Simulation summary

1. Sc7InN8 (Cmmm): r²SCAN hole mass (harmonic mean over directions) 0.410 m_e
2. ZrTiPd (P4/nmm), +1.6% biaxial strain in the (001) plane, other dimensions held: optPBE-vdW density of states within about 0.2 eV of the Fermi level 0.884 states/eV per atom, energy relative to the unstrained cell 7.110 meV/atom, mean in-plane stress, positive in tension 4.128 GPa
3. Sr6SnO8 (Fm-3m): r²SCAN (remark: without LO-TO splitting) top optical phonon 505 cm⁻¹
4. strontium trisulfide (Aea2): GGA-PBEsol theoretical smallest direct gap 0.859 eV